DFT results

crystal; case; method; remark; Eb(F) referenced to F interstitial 5.0 Å inside a-InGaZnO4, bound > 0, EF = EV of a-InGaZnO4 [eV]; F binding energy relative to interstitial F 5.0 Å into a-InGaZnO4, positive if bound, EF at midgap of a-InGaZnO4 [eV]; Eb(F) referenced to F interstitial 5.0 Å inside a-InGaZnO4, bound > 0, EF = EC of a-InGaZnO4 [eV]
substitutional tin (Sn_Ga) with additional fluorine near the a-HfO2/a-InGaZnO4 heterointerface; z = 6.2 Å into amorphous InGaZnO4, with z = 0 at interface 1; HSE; "one site in one model; not checked against measurements"; 0.12; 0.12; 0.12